According to optB88-vdW//rev-vdW-DF2, the reaction Mo(OH)* → MoO* + H* on Mo(110) (remark: the same calculation in rev-vdW-DF2 missed its lab check) has an activation barrier from the adsorbed reactant of 0.72 eV. According to r2SCAN+rVV10//rev-vdW-DF2, the dissociation of Ir(cyclo[C(CHCH$_3$)CHCHCHCH])(COD)* into Ir(COD)* and cyclo[C(CHCH$_3$)CHCHCHCH]* on the Ir(111) surface (cod: 1,5-cyclooctadiene) (remark: the same calculation in rev-vdW-DF2 missed its lab check) has an activation barrier from the adsorbed reactant of 0.43 eV.